First-principles data

compound  symmetry  system  theory  result
RuNiAl<sub>4</sub>  #166  Co<sub>Ru</sub>, 1 in 4  PBEsol  lattice constant a 4.018 Å; lattice constant c 19.93 Å; mean distance from the doped site to its 8 nearest neighbours 2.430 Å; change in volume per atom -1.460 %
Re<sub>2</sub>AlB<sub>2</sub>  #65  -  PET-MAD-S 1.6 (machine-learned potential)  volume 11 Å³ per atom
ordered Hf<sub>0.75</sub>Ti<sub>0.25</sub>O<sub>2</sub>  #121  v<sub>O</sub><sup>0</sup> (4-fold site), 24-atom cell, from the pure elements  SevenNet-l3i5 (machine-learned potential)  defect formation energy 5.7 eV
Ta2WSi6  C222  (001) surface, 6.5 Å film  PBE  density of states within about 0.2 eV of the Fermi level 0.771 states/eV per atom